Computed values

Compound; Space group; Case; Method; Remark; Result
CuAu-ordered AlGaAs2; P-4m2, No. 115; zirconium on the gallium site, ordered alloy; r²SCAN with HSE06 band edges; "less sure for a partly filled d or f shell; this method missed its lab check"; "transition level ε(1+/0) measured from the VBM 1.23 eV; transition level ε(1+/0) measured down from the CBM 0.61 eV"
amorphous In-Zn mixed oxide with a molar In-to-Zn ratio of 1:2; -; "O atom (neighbours Zn at 1.97 Å (which has 4 O), Zn at 2.01 Å (3 O), In at 2.21 Å (5 O), In at 2.27 Å (6 O); 3.26 Å from the defect) at an O vacancy (charge +1; the missing O was bonded to 3 Zn; nearest metals Zn at 1.7 Å, Zn at 1.8 Å, Zn at 2.1 Å, Zn at 2.9 Å and Zn at 3.2 Å)"; r2SCAN meta-GGA; "a learned potential made the glass; it may ionize in a larger cell; this form is never the stable one in HSE06"; "s contribution to the local spin moment in the PAW sphere 0.006 electrons; p-electron spin moment of the atom within its PAW sphere 0.042 electrons"
aqueous [CeF2(OH)(H2O)2]; -; distorted trigonal bipyramidal, doublet; B3LYP-D4/C-PCM with no outer waters; -; "O–H distance for the bond involving the most positive hydrogen atom 0.970 Å; zero point energy E_ZP 153.8 kJ mol⁻¹; coordination number of Ce 5"
fluorine-passivated α-Al2O3(0001) with 10.2 fluorine atoms per nm²; -; reaction Al(NMe2)* + F* + HNMe2(g) → Al(NMe2)2* + HF(g) at a top Al atom (originally bonded to 3 F and 3 O), restructured surface, 1.37 nm² supercell; rev-vdW-DF2//r²SCAN+rVV10; "not checked against measurements; the starting site has a lower form; the surface has many rebuilt forms, and lower ones may exist"; ligand uptake energy (negative = exothermic) 0.51 eV